| formula | symmetry | case | theory | result |
|---|---|---|---|---|
| Cs2SCl4IBr | I4mm | - | HSE06 hybrid DFT | lowest zone-center optical phonon frequency (negative if imaginary) 29.18 cm-1 |
| delafossite LaCuO2 | R-3m | +1% uniaxial strain along [11-20] | r2SCAN meta-GGA | lowest zone-center optical phonon frequency (negative if imaginary) 113.8 cm-1 |
| WMoCrC3 | P-6, #174 | - | r2SCAN meta-GGA | lowest zone-center optical phonon frequency (negative if imaginary) 226.0 cm-1 |
| Ta2NbWRu2 | Cmmm, #65 | at 10 gigapascals | HSE06 hybrid DFT | lowest zone-center optical phonon frequency (negative if imaginary) 108.4 cm-1 |
| ZrTiAu | I4mm, #107 | - | GGA-PBEsol | lowest zone-center optical phonon frequency (negative if imaginary) 111.4 cm-1; ρab (phonon-limited, 300 K) 26.57 μΩ cm; phonon-induced electrical resistivity in the c direction at room temperature 24.32 μΩ cm; electron-phonon interaction constant lambda 0.243; mean free path le of conduction electrons at room temperature 8.100 nm |
| InGa5BAs7 | R3m, #160 | ε_[0001] = +1.5%, uniaxial | GGA-PBEsol | lowest zone-center optical phonon frequency (negative if imaginary) 32.45 cm-1 |
| YRu | P63/mmc | - | optPBE-vdW | lowest zone-center optical phonon frequency (negative if imaginary) 85.93 cm-1 |
| H6O2ICl | R3m, #160 | -3% biaxial (0001) strain at constant perpendicular cell length | HSE06+D3 | lowest zone-center optical phonon frequency (negative if imaginary) 69.05 cm-1 |
| MgZn3Se2Te2 | P3m1 | - | GGA-PBEsol | lowest zone-center optical phonon frequency (negative if imaginary) 28.15 cm-1 |
| Cs2SrCl4 | I4/mmm, #139 | - | r2SCAN meta-GGA | lowest zone-center optical phonon frequency (negative if imaginary) 13.62 cm-1; mean high-frequency relative permittivity 2.354; directionally averaged long-wavelength refractive index 1.534; birefringence (ne − no) 0.011 |
| TlSbTeO6 | P312, #149 | ε_biax = +2% in the (0001) plane | r2SCAN meta-GGA | lowest zone-center optical phonon frequency (negative if imaginary) 46.31 cm-1; mean high-frequency relative permittivity 3.633; directionally averaged long-wavelength refractive index 1.906; birefringence (ne − no) -0.100 |
| ordered In0.5Al0.5P0.5As0.5 | R3m, #160 | - | GGA-PBEsol | lowest zone-center optical phonon frequency (negative if imaginary) 59.79 cm-1; κl,avg (300 K) 32.00 W m⁻¹ K⁻¹; κL (⊥ c, 300 K) 34.52 W m⁻¹ K⁻¹; lattice thermal conductivity κL along c at room temperature 26.98 W m⁻¹ K⁻¹; isotropic average of the lattice thermal conductivity tensor at room temperature in the absence of isotopic disorder 32.10 W m⁻¹ K⁻¹ |
| Cd2Zn4SOTe4 | C2 | - | r2SCAN meta-GGA | lowest zone-center optical phonon frequency (negative if imaginary) 37.51 cm-1 |
| ZrMo2NbN4 | P4/mmm, #123 | - | GGA-PBEsol | lowest zone-center optical phonon frequency (negative if imaginary) -235.5 cm-1 |
| Cu3N | Pm-3m, #221 | ε_biax = +0.8% in the (110) plane | PBEsol+U | lowest zone-center optical phonon frequency (negative if imaginary) 87.18 cm-1 |
| BaPdAlSi2 | I4mm, #107 | - | r2SCAN meta-GGA | lowest zone-center optical phonon frequency (negative if imaginary) 85.32 cm-1 |
| C49 HfGe2 | - | - | HSE06 hybrid DFT | lowest zone-center optical phonon frequency (negative if imaginary) 80.13 cm-1 |
| α-SnO | P4/nmm, #129 | - | HSE06+D3(BJ) | lowest zone-center optical phonon frequency (negative if imaginary) 120.6 cm-1 |
| LaCuSi | P63/mmc, #194 | in the unit cell of LaZnSi | HSE06 hybrid DFT | lowest zone-center optical phonon frequency (negative if imaginary) 74.68 cm-1 |
| Zn4HgTe5 | R3m | - | GGA-PBEsol | lowest zone-center optical phonon frequency (negative if imaginary) 20.64 cm-1 |
| Na2Rh | Fm-3m, #225 | at 4 gigapascals | GGA-PBEsol | lowest zone-center optical phonon frequency (negative if imaginary) 185.4 cm-1 |
| Ir3Au | R-3m, #166 | +2% biaxial (0001) strain at constant perpendicular cell length | r2SCAN meta-GGA | lowest zone-center optical phonon frequency (negative if imaginary) 55.79 cm-1 |
| AgCuZnGeTe4 | I-4, #82 | ε_biax = -0.75% in the (001) plane | GGA-PBEsol | lowest zone-center optical phonon frequency (negative if imaginary) 39.94 cm-1 |
| Mn2IrGe | P4/mmm, #123 | - | r2SCAN meta-GGA | lowest zone-center optical phonon frequency (negative if imaginary) 134.2 cm-1 |